{"compound": "luzonite-type Ga0.75Al0.25As", "system": "point defect Ta_Ga, an ordered alloy", "method": "DFT-r2SCAN", "distance from the Ta atom to its nearest neighbour, As (charge +1) [Å]": 2.52, "displacement of the Ta atom from the lattice site (charge +1) [Å]": 0.02, "distance from the Ta atom to its nearest neighbour, As (charge 0) [Å]": 2.54, "displacement of the Ta atom from the lattice site (charge 0) [Å]": 0.01}
{"compound": "bixbyite In2O3", "system": "point defect N_O, charge +2, spin 1/2, about C1 symmetry, nucleus: In with 5 O at 2.11 to 2.23 Å and 1 N at 2.32 Å, 2.32 Å from the atom with the most spin", "method": "r2SCAN on HSE06 geometries", "quadrupole coupling eQVzz/h of ¹¹⁵In [MHz]": 138, "net spin on the atom (in its Voronoi cell) [electrons]": -0.002}
{"compound": "cubic Sc2O3", "space_group": "Ia-3", "system": "point defect Al_Sc, on the 8a site with 6 O neighbours at a mean 2.12 Å", "method": "DFT-r2SCAN", "unpaired electrons (charge +2)": 0.0}
{"compound": "oxidation of the Si–Si bond in the silicon cluster model SiH(SiH3)(OH)-SiH3 by ClO⁻ in aqueous solution", "system": "3 further explicit waters, etchant at 1 mol/L, a second alternative to the lowest path found, multistep oxidation", "method": "PBE0-D3(BJ)/SMD//B3LYP-D4", "remark": "this method missed its lab check; only the oxidant's O transfer was searched, and its Cl transfer may be much faster", "Gibbs energy barrier at 25 °C (largest rise from the reactants or any minimum reached first) [kJ/mol]": 41.0}
{"compound": "In-Ga-Zn oxide (amorphous, 5:1:3 metal atomic ratio)", "system": "Zn atom (bonded to 3 O; to 4 O without the defect; 3.60 Å from the defect) at interstitial H (charge -1; as a hydroxyl; nearest metals In at 2.3 Å, Zn at 2.5 Å, In at 2.5 Å, In at 2.7 Å and Zn at 3.0 Å)", "method": "DFT-r2SCAN", "remark": "not checked against measurements; a learned potential made the glass; metals trap two of the electrons, and in HSE06 such forms are almost never as stable as charge +1; includes a lasting rearrangement of the glass; without the cell's charged background, about 0.2 eV higher per unit of positive charge; with the core hole its sign may differ", "initial-state Zn 1s binding-energy shift (relative to its element's mean in the defect-free film) [eV]": 0.72, "initial-state Zn 1s binding-energy shift (relative to the same atom without the defect) [eV]": 0.77}
{"compound": "decomposition of adsorbed Mo(NH2)(PF3) to adsorbed Mo(NH2) and PF3 over the Mo/N-terminated (001) surface of β-Mo2N", "method": "r2SCAN+rVV10//rev-vdW-DF2", "remark": "the same calculation in rev-vdW-DF2 missed its lab check; further bonds break past the saddle; the top lies below the separated reactants or products", "activation barrier from the adsorbed reactant [eV]": 0.32}
{"compound": "gas-phase reaction CH3CH2N(CH3)CH3 → CH3CH2NCH3 + CH3", "method": "PBE0-D3(BJ)", "remark": "not checked against measurements", "reaction enthalpy at 298 K [kJ/mol]": 311.1, "reaction entropy at 298 K and 1 bar [J/(mol K)]": 176}
{"compound": "amorphous gallium-zinc oxide (5:1 Ga:Zn)", "system": "Ga atom (bonded to 4 O at 1.82 to 1.86 Å), defect-free, quenched sample 8", "method": "DFT-r2SCAN", "remark": "such values missed their lab check; a learned potential made the glass; the sign means little, as η is near 1", "quadrupole coupling C_Q of ⁷¹Ga [MHz]": -15.5, "field-gradient asymmetry η": 0.99}
{"compound": "hydroxylated hexagonal La2O3(0001) (10.0 OH/nm²)", "system": "C atom (bonded to 3 F and C; one of 2 alike) of intact adsorbed hexafluoroacetylacetone (enol), coverage 0.83 per nm²", "method": "r2SCAN ΔSCF on r2SCAN+rVV10 geometries", "remark": "not checked against measurements; one of several forms of this termination; the surface is metastable, as it has a lower form; a bond of the surface opens; a little less sure, as it converged slowly", "core-level C 1s binding-energy shift (relative to C bonded to 3 F and C in gaseous Hhfac, a mean over 2 such atoms) [eV]": -3.23, "final-state (screening) part of the C 1s shift (relative to C bonded to 3 F and C in gaseous Hhfac, a mean over 2 such atoms) [eV]": -1.18}
{"compound": "Al(iPr-amd)I2 adsorbed on Al/Cu-terminated η2-CuAl(001) (axes b < c < a)", "system": "iPr-amd: N,N'-diisopropylacetamidinate", "method": "optB88-vdW//rev-vdW-DF2", "remark": "the same calculation in rev-vdW-DF2 missed its lab check on binding energies; some starts fell apart, so it may be short-lived", "harmonic free energy of adsorption at 10 Pa (200 °C) [eV]": -0.56, "harmonic free energy of adsorption at 10 Pa (300 °C) [eV]": -0.23, "harmonic free energy of adsorption at 10 Pa (400 °C) [eV]": 0.09}
{"compound": "bare β-Ga2O3(010)", "system": "Cl atom (in Cl3Hf; bonded to Hf) of reacted HfCl4 (split into Cl3Hf (on Ga and O) and Cl (on Ga)), coverage 0.73 per nm²", "method": "HSE06 ΔSCF on r2SCAN+rVV10 geometries", "remark": "its lab check passed, but had no case like this; the surface is metastable, as it has a lower form; other products may be lower", "core-level Cl 2p3/2 binding energy (from the vacuum level of the adsorbate-free surface, calibrated to one measured line) [eV]": 203.72}
{"compound": "initially bare Mo(211), after adsorbing 12.4 S per nm²", "system": "reaction H2S(g) → S(surface) + H2(g), 0.97 nm² cell", "method": "rev-vdW-DF2//r2SCAN+rVV10", "remark": "r2SCAN+rVV10 missed its lab check; a rebuilt layer, which a real surface needn't reach; r2SCAN+rVV10's magnetism here may be an artefact", "mean reaction energy (from zero up to this coverage) [eV]": -2.07}
{"compound": "AlAs (space group F-43m) doped with 3.4×10²⁰ cm⁻³ Be occupying 1.56% of the Al sublattice", "system": "periodic array of neutral dopants, at the undoped r2SCAN lattice, no spin-orbit coupling", "method": "TASK on r2SCAN geometries", "remark": "not checked against measurements", "Fermi level below the valence band edge (undoped host with as many holes in rigid bands) [eV]": 0.091, "density of states at the Fermi level (undoped host with as many holes in rigid bands) [per eV per cm³]": 5.6e+21}
{"compound": "In-Ga-Zn oxide (amorphous, 1:2:1 metal atomic ratio)", "system": "O atom (neighbours Ga at 1.95 Å (which has 4 O), Ga at 1.95 Å (4 O), In at 2.25 Å (5 O), Zn at 2.32 Å (4 O); 1.58 Å from the defect) at an O vacancy (charge +2; the missing O was bonded to 1 In, 1 Ga and 1 Zn; nearest metals Ga at 1.9 Å, Zn at 2.1 Å, In at 3.0 Å, In at 3.1 Å and In at 3.4 Å)", "method": "LAK ΔSCF on r2SCAN geometries", "remark": "not checked against measurements; a learned potential made the glass; the structure isn't a minimum in HSE06; includes a lasting rearrangement of the glass; without the cell's charged background, about 0.2 eV higher per unit of positive charge", "core-level O 1s binding-energy shift (relative to its element's mean in the defect-free film) [eV]": 1.04}
{"compound": "GaF3(01-12) with one added GaF3 unit", "system": "reaction Ga(NMe2)2* + F* + HNMe2(g) → Ga(NMe2)3* + HF(g) at the added Ga atom (originally bonded to 6 F), 2.01 nm² cell", "method": "HSE06-D3(BJ)//r2SCAN+rVV10", "remark": "not checked against measurements; a state may be metastable", "reaction energy of the ligand's uptake [eV]": 0.84}
{"compound": "pristine Co(0001)", "system": "surface Co atom (bonded to 9 Co, and to W of the adsorbate; 0.1 Å below the adsorbate-free surface's top heavy atom) beside reacted WOCl4 (split into Cl3OW (on Co) and Cl (on Co)), coverage 1.19 per nm²", "method": "r2SCAN+rVV10", "remark": "other products may be lower", "shortest bond length Co-Co [Å]": 2.33, "longest bond length Co-Co [Å]": 2.56, "bond length Co-W (to the adsorbate) [Å]": 2.33}